r2SCAN+rVV10 run on LiPH2 (Fddd) finished: orientation-averaged dn/dp = 47.93 10⁻³ per GPa, maximum stress-optic constant C = 16.9 per TPa, largest longitudinal-mode acousto-optic figure of merit = 24.11 10⁻¹⁵ s³/kg, maximum n⁷p²/(ρv) for Brillouin scattering = 1020.4 10⁻⁹ m² s/kg